{"compound": "YScTa2O8", "space_group": "P2", "system": "neutral H interstitial, 24-atom cell, from the pure elements", "method": "GGA-PBEsol", "energy of formation [eV]": 1.74}
{"compound": "Sn₆Se₄S", "space_group": "C2, No. 5", "method": "PET-OMAD-S (machine-learned potential)", "cell volume per atom [Å³/atom]": 25.6}
{"compound": "K2HSBr", "space_group": "P21/m", "system": "(010) surface, 7.2 Å film", "method": "MACE-MPA-0 (machine-learned potential)", "γ_surf [J/m2]": 0.26}
{"compound": "LiCd₂AlSe₄", "space_group": "I4̄, No. 82", "system": "neutral antisite Li on the Cd sublattice (site 2 of 2), 40-atom supercell, elemental reference states", "method": "r2SCAN meta-GGA", "energy of formation [eV]": 0.45}
{"compound": "V₄AlGa₅", "space_group": "P1, No. 1", "method": "GGA-PBEsol", "ΔH_f [eV atom⁻¹]": -0.21}
{"compound": "Li₄Sr₃Ge₂N₆", "space_group": "C2/m, No. 12", "system": "neutral Ge-site vacancy, supercell size: 45 atoms", "method": "DSH", "total spin moment per cell [μ_B]": 4}
{"compound": "Cd₂Zn₄STeSe₄", "space_group": "Cm, No. 8", "method": "PET-OMat-S (machine-learned potential)", "cell volume per atom [Å³/atom]": 26.0}
{"compound": "LaGa₂Al₄(100)", "space_group": "Cmmm, No. 65", "system": "thickness t = 6.3 Å", "method": "TM", "remark": "doubtful: it includes the strain energy of another functional's geometry", "γ_surf [J/m2]": 1.13}
{"compound": "BaLaRu₂Ge₂", "space_group": "P4mm, No. 99", "system": "neutral Ge-site vacancy (site 1 of 2), 24-atom supercell, elemental reference states", "method": "HSE06 hybrid DFT", "remark": "doubtful: it includes the strain energy of another functional's geometry", "energy of formation [eV]": 3.59}
{"compound": "HNiOCl", "space_group": "R3m, No. 160", "method": "HSE06 hybrid DFT", "maximum spin magnetic moment on a single atom [μ_B]": 1.710}
{"compound": "RuCo₂Ni₂RhAl₆", "space_group": "Pmm2, No. 25", "method": "r2SCAN meta-GGA", "ΔH_f [eV atom⁻¹]": -0.74}
{"compound": "B₂NP(100)", "space_group": "Pmn2₁, No. 31", "system": "thickness t = 10.0 Å", "method": "HISS", "computed E_g (direct) [eV]": 3.029}
{"compound": "Ta2VC2", "system": "(11-20) film, about 9 Å thick (on the ordered crystal's own axes), with Ti for the outermost Ta", "method": "HSE06 hybrid DFT", "vacuum work function [eV]": 3.29}
{"compound": "D022 TaAl₃", "system": "Li replacing Al (site 1 of 2), 1 out of 27", "method": "HSE06 hybrid DFT", "near-Fermi-level density of states (DOS, window half-width ≈ 0.4 eV) [states/eV per atom]": 0.197}
{"compound": "Sn₃Ge₃Si₄", "space_group": "Cm, No. 8", "system": "As replacing Ge (next to 1 Ge, 1 Si and 2 Sn), 1 out of 9", "method": "r2SCAN meta-GGA", "substitutional energy [eV]": 0.47}
{"compound": "TaSn₂(010)", "space_group": "Fddd, No. 70", "system": "thickness t = 9.8 Å", "method": "HSE06 hybrid DFT", "vacuum work function [eV]": 3.96}
{"compound": "Mo₄Rh₅Zn(101)", "space_group": "P4/mmm, No. 123", "system": "thickness t = 5.4 Å", "method": "r2SCAN meta-GGA", "γ_surf [J/m2]": 2.72}
{"compound": "W₂SnS₄Se₂", "space_group": "P1, No. 1", "system": "Te replacing S (site 4 of 4), 1 out of 16", "method": "HSE06 hybrid DFT", "remark": "doubtful: it includes the strain energy of another functional's geometry", "substitutional energy [eV]": 0.70}
{"compound": "Co4Ge6SnSi", "space_group": "Cm", "method": "GGA-PBEsol", "cell volume per atom [Å³/atom]": 14.4}
{"compound": "CrMo2CN2", "space_group": "P-6m2", "system": "Se substituting for N, 1 in 8", "method": "optB88-vdW", "remark": "doubtful: it includes the strain energy of another functional's geometry", "substitutional energy [eV]": 3.38}
{"compound": "LaAuS2", "space_group": "Pmma", "system": "(001) surface, 5.8 Å film", "method": "HISS", "E_vac − E_VBM [eV]": 5.10}
{"compound": "Ge₃C₂", "space_group": "I4̄m2, No. 119", "system": "neutral Ge-site vacancy (site 1 of 4), Ge-rich environment, 50 atoms per supercell", "method": "r2SCAN meta-GGA", "energy of formation [eV]": 4.57}
{"compound": "WCuAl(0001)", "space_group": "P3₁12, No. 151", "system": "thickness t = 4.2 Å", "method": "r2SCAN meta-GGA", "γ_surf [J/m2]": 1.78}
{"compound": "NbPdGe", "space_group": "P6̄2m, No. 189", "system": "neutral Nb-site vacancy, 27-atom supercell, elemental reference states", "method": "SCAN", "remark": "doubtful: it includes the strain energy of another functional's geometry", "energy of formation [eV]": 1.06}